SnZn2Co2Ge [No. 38], 1/1 superlattice by DFT (r2SCAN) => average distance d_avg from Ge to the 6 nearest atoms 2.517 angstrom
Mg2TiGeO6 [C2/m], 1 + 1 superlattice by hybrid DFT (HSE06) => average distance d_avg from Ge to the 6 nearest atoms 1.906 angstrom, average distance d_avg from Ti to the 6 nearest atoms 1.955 angstrom
SnIr2Ge [No. 57], 2/2 superlattice by DFT (r2SCAN) => average distance d_avg from Ge to the 6 nearest atoms 2.504 angstrom